Simulation summary

crystal	system	theory	remark	logarithm of the equilibrium constant (log_10 K) at 25 °C
the aqueous equilibrium [NbO(OH)4(H2O)]⁻ + H4SiO4 ⇌ [NbO(H3SiO4)(OH)3(H2O)]⁻ + H2O	ligand, in any protonation state: silicate	r2SCAN-D4/SMD//B3LYP-D4 with 12 explicit outer waters	not checked against measurements, and ωB97M-V/SMD's mean absolute error on binding constants is 1.8 log units	0.7